ferroelectric o-phase (Pca21) Hf₀.₅Zr₀.₅O₂ (001) layer between two grounded Mo (110) contacts, 8 cation planes thick, ordered alloy, bcc Mo strained to fit the film, abrupt single-domain model, polarization counted from cubic fluorite, with 1/2 O removed and 1/2 N added for each outermost cation at its top interface, polarized toward the top interface
functional: PBEsol with a finer k-mesh on r²SCAN+rVV10 geometries
remark: not checked against measurements; includes any change in the interface's reconstruction
energy change from the stoichiometric interface (relative to O2 and N2 at 0 K, uncorrected): 1.81 eV per O replaced